Simulation summary

rhombohedral ordered Ga₀.₅Al₀.₅Sb₀.₂₅As₀.₇₅ [R3m, #160], +1.5% biaxial strain parallel to (11-20) by PET-OMat-S (machine-learned potential) → volume per atom 25.8 Å3/atom